We ran vdW-DF-cx on Au2 Co1 Sc3 (space group P4/mmm) and found that its average DOS within approximately ±0.4 eV of the Fermi level is 0.772 states/eV per atom, its spin polarisation near the Fermi level is 1.69 % and its largest on-site spin moment is 0.656 Bohr magnetons.
We ran PBEsol+DMFT on Zr2NbCN2 (space group I4/mmm) and found that its largest persistent d-electron local moment in the paramagnet is 0.050 Bohr magnetons, its largest unscreened (instantaneous) d-shell local moment is 1.644 Bohr magnetons and its quasiparticle mass enhancement is 1.043.
When Ba1 In2 Ir4 Sn4 (space group I-42m) is calculated with r2SCANh, the calculated largest gap near E_F is 0.609 eV and the calculated E_LUMO − E_HOMO is 0.609 eV.
We ran HISS on AuAg6Zn2 (space group C2/m) and found that its calculated band gap E_g is 0.00 eV.
We ran LDA on Ge1 Mn2 Si1 Y1 (space group I4mm) (remark: doubtful: it includes the strain energy of another functional's geometry) and found that its ΔE_f is -0.55 eV atom⁻¹.
We ran r2SCAN+rVV10 on Mg1 Ni1 P1 (space group P4/nmm) and found that its average DOS within approximately ±0.2 eV of the Fermi level is 0.501 states/eV per atom.
We ran rMS-RPBEl on a Sn-for-Bi substitution in Bi2 Fe1 (space group I4/mcm) (substituted fraction x = 1/16) (remark: doubtful) and found that its total magnetic moment per cell is 20.15 Bohr magnetons.
We ran PBEsol on Au1 Cu1 Sn2 (space group P1) and found that its average DOS within approximately ±0.4 eV of the Fermi level is 0.370 states/eV per atom.